formula & symmetry & functional & result \\
\hline
rhombohedral Co$_2$AuGe$_4$ & No. 166 & r2SCAN & zz component of the Co electric-field-gradient tensor in its principal axis system -0.23 ×10²¹ V/m²; magnitude of the Co quadrupole coupling constant 2.31 MHz; max. NQR freq. (Co) 0.496 MHz; zz component of the Au electric-field-gradient tensor in its principal axis system -32.6 ×10²¹ V/m²; EFG asymmetry parameter η at the Au site 0.00 \\
Cs6Au2ICl3 & C2/m & r²SCAN+rVV10 & zz component of the Au electric-field-gradient tensor in its principal axis system 1.73 ×10²¹ V/m²; EFG asymmetry parameter η at the Au site 0.37; magnitude of the Au quadrupole coupling constant 22.9 MHz; max. NQR freq. (Au) 11.7 MHz \\
Pd8AuIn2 & C2/m & r2SCAN & zz component of the Au electric-field-gradient tensor in its principal axis system 2.18 ×10²¹ V/m²; EFG asymmetry parameter η at the Au site 0.88; magnitude of the Au quadrupole coupling constant 28.8 MHz; max. NQR freq. (Au) 16.2 MHz \\
tetragonal Li$_3$Au$_4$Al & No. 139 & r2SCAN & zz component of the Au electric-field-gradient tensor in its principal axis system 9.08 ×10²¹ V/m²; EFG asymmetry parameter η at the Au site 0.32; magnitude of the Au quadrupole coupling constant 120 MHz; max. NQR freq. (Au) 61.1 MHz \\